First-principles data

RPBE//rev-vdW-DF2 predicts that NO adsorbed on Ru(0001) precovered with 1.9 chd per nm² (1.59 nm² cell, chd: 1,3-cyclohexadiene) (remark: the same calculation in rev-vdW-DF2 missed its lab check on clean surfaces) has an adsorption energy (negative values indicate binding) of -2.17 eV.